{"compound": "low-density a-InGaZnO₄ (ρ = 5.53 g/cm³)", "system": "Zn atom (bonded to 4 O at 1.92 to 2.09 Å), sample 3, generated by quenching, no defect introduced", "method": "HSE06 on r²SCAN geometries", "remark": "such values missed their lab check; a learned potential made the glass", "⁶⁷Zn NMR quadrupolar coupling parameter C_Q [MHz]": 23.1}